DFT results

[rVV10] Hf2S2SeTe (P3m1): mean density of states in a window of roughly ±0.2 eV centred on E_F = 0.229 states/eV per atom, Voigt–Reuss–Hill shear modulus = 21.31 GPa, Young's modulus (Voigt–Reuss–Hill average) = 53.11 GPa, C11 = 105.5 GPa, C12 = 22.31 GPa, C13 = 12.72 GPa